Simulation summary

theta-Al2O3 [#12], +1.6% uniaxial deformation along [010], cell otherwise fixed by DFT (LDA) => hole conductivity effective mass (directional harmonic mean) 4.342 mₑ, energy difference ΔE with respect to the unstrained lattice 2.747 meV per atom, σ (uniaxial, tension positive) 6.342 GPa
Li2TiWO6 [R3] by DFT-PBEsol => hole conductivity effective mass (directional harmonic mean) 1.889 mₑ